Formula; System; Theory; Remark; Thermodynamic energy threshold E_thr at 0 K [eV]
gas-phase dissociative ionization e⁻ + MoCl(PMe3)2 → MoCl(PMe3) + PMe3⁺ + 2 e⁻; -; PBE0-D3(BJ)//ωB97X-D3(BJ); not checked against measurements; 8.57
the gas-phase dissociative ionization e⁻ + SnH2(OH)2 → SnH2(OH)⁺ + OH + 2 e⁻; -; r2SCAN-D4//ωB97X-D3(BJ); not checked against measurements; 11.36
gas-phase dissociative ionization e⁻ + BH(NEt2) → BH⁺ + NEt2 + 2 e⁻; -; PBE0-D3(BJ)//ωB97X-D3(BJ); not checked against measurements; 14.36
dissociative electron attachment to gas-phase C5F12 yielding CF3CFCF2CF2CF3⁻ + F; parent molecule: perfluoropentane; PBE0-D3(BJ)//ωB97X-D3(BJ); not checked against measurements; 2.14
CoCl2⁺ + C2H4 + 2e⁻ channel in electron ionization of gas-phase CoCl2(C2H4); -; CCSD(T)//ωB97X-D3(BJ); not checked against measurements; 11.19
electron-impact ion-pair formation from gas-phase NbF5(CO) producing NbF5⁻ and CO⁺; -; ωB97M-V//ωB97X-D3(BJ); not checked against measurements; 12.57
the gas-phase ion-pair formation e⁻ + CoCp(NH3) → Co(NH3)⁺ + Cp⁻ + e⁻; -; r2SCAN-D4//ωB97X-D3(BJ); not checked against measurements; 8.02
gas-phase electron-impact dissociative ionization e + SiH3(NCO) → SiH2(NCO)⁺ + H + 2e; -; r2SCAN-D4//ωB97X-D3(BJ); not checked against measurements; 11.44
the gas-phase dissociative electron attachment e⁻ + MoO2Me → MoO2⁻ + CH3; -; B2GP-PLYP-D3(BJ)//ωB97X-D3(BJ); not checked against measurements; 1.15
Cl⁻ + BaCl⁺ ion-pair channel of gas-phase BaCl2 under electron impact; -; B2GP-PLYP-D3(BJ)//ωB97X-D3(BJ); not checked against measurements; 6.35
gas-phase ion-pair formation e⁻ + LaCl3(SMe2) → LaCl3⁻ + Me2S⁺ + e⁻; -; r2SCAN-D4//ωB97X-D3(BJ); not checked against measurements; 7.95
the gas-phase dissociative ionization e⁻ + CCl2 → CCl + Cl⁺ + 2 e⁻; -; CCSD(T)//ωB97X-D3(BJ); -; 16.16
gas-phase dissociative electron attachment e⁻ + Ta(NEt2) → Ta⁻ + NEt2; -; CCSD(T)//ωB97X-D3(BJ); "not checked against measurements; an atom's spin-orbit lowering may be too small"; 3.55
gas-phase dissociative electron attachment e⁻ + Al(SiMe3)Cl → AlCl + SiMe3⁻; -; ωB97M-V//ωB97X-D3(BJ); not checked against measurements; 0.03
the gas-phase dissociative ionization e⁻ + IrOI → IrI⁺ + O + 2 e⁻; -; CCSD(T)//ωB97X-D3(BJ); "not checked against measurements; some of this molecule's thresholds have a large triples correction; a ground state's spin is unsure"; 13.53
the gas-phase dissociative ionization e⁻ + AsOCl3 → AsCl3 + O⁺ + 2 e⁻; -; r2SCAN-D4//ωB97X-D3(BJ); not checked against measurements; 16.76
the gas-phase dissociative ionization e⁻ + AlEt2 → AlEt + C2H5⁺ + 2 e⁻; -; CCSD(T)//ωB97X-D3(BJ); not checked against measurements; 9.72
FeI2⁺ + CO + 2e⁻ channel in electron ionization of gas-phase FeI2(CO); -; ωB97M-V//ωB97X-D3(BJ); "not checked against measurements; a ground state's spin is unsure"; 10.07
gas-phase ion-pair formation e⁻ + Mo(PhEt)(CO)3 → Mo(PhEt)(CO)2⁻ + CO⁺ + e⁻; PhEt: ethylbenzene; B2GP-PLYP-D3(BJ)//ωB97X-D3(BJ); not checked against measurements; 15.08
gas-phase dissociative ionization e⁻ + Si(nPr)Cl3 → SiCl3⁺ + nPr + 2 e⁻; -; B2GP-PLYP-D3(BJ)//ωB97X-D3(BJ); not checked against measurements; 11.67
process RhOBr2(g) + e⁻ → RhBr2(g) + O⁺(g) + 2e⁻; -; PBE0-D3(BJ)//ωB97X-D3(BJ); not checked against measurements; 17.30
gas-phase dissociative electron attachment e⁻ + SiH2(OMe)2 → SiH2(OMe) + OCH3⁻; -; B2GP-PLYP-D3(BJ)//ωB97X-D3(BJ); not checked against measurements; 3.52
electron-induced ion-pair dissociation of gaseous SnH3 into H⁻ and a weakly bound SnH2⁺ complex; -; ωB97M-V//ωB97X-D3(BJ); not checked against measurements; 8.99
gas-phase electron-impact dissociative ionization e + IrO2I → IrOI⁺ + O + 2e; -; r2SCAN-D4//ωB97X-D3(BJ); "not checked against measurements; a ground state's spin is unsure"; 14.59
gas-phase dissociative electron attachment e⁻ + InH3(SMe2) → InH2(SMe2) + H⁻; -; ωB97M-V//ωB97X-D3(BJ); not checked against measurements; 2.39
gas-phase dissociative ionization e⁻ + PH2(OiPr) → PH(OiPr) + H⁺ + 2 e⁻; -; B2GP-PLYP-D3(BJ)//ωB97X-D3(BJ); not checked against measurements; 16.74
F⁻ + SnF3(PH3)⁺ ion-pair channel of gas-phase SnF4(PH3) under electron impact; -; B2GP-PLYP-D3(BJ)//ωB97X-D3(BJ); not checked against measurements; 8.94
gas-phase dissociative ionization e⁻ + VO(OMe) → V(OMe)⁺ + O + 2 e⁻; -; r2SCAN-D4//ωB97X-D3(BJ); not checked against measurements; 12.93
the gas-phase dissociative electron attachment e⁻ + BCl(NH3) → BCl⁻ + NH3; -; r2SCAN-D4//ωB97X-D3(BJ); not checked against measurements; 0.15
loss of neutral Ru(O2CH)2 on electron ionization of gaseous Ru(O2CH)3 to leave a rearranged O2CH⁺ cation and 2 free electrons; -; PBE0-D3(BJ)//ωB97X-D3(BJ); not checked against measurements; 10.79
the gas-phase dissociative ionization e⁻ + COF2 → CF2⁺ + O + 2 e⁻; -; r2SCAN-D4//ωB97X-D3(BJ); not checked against measurements; 18.00
the gas-phase dissociative ionization e⁻ + CHFCl2 → CHFCl + Cl⁺ + 2 e⁻; -; ωB97M-V//ωB97X-D3(BJ); -; 16.44